DFT results

Crystal & System & Functional & Remark & Defect transition energy (-2/-3) measured upward from the top of the β-Ga2O3 valence band [eV] \\
\hline
W on Ga's site with added H near the interface of amorphous Al2O3 on β-Ga2O3(-201) & 0.3 Å on the β-Ga2O3 side of interface 1 & HISS & one site in one model; includes a wider rearrangement of the stack; its depth differs with its charge; not checked against measurements & 5.15 \\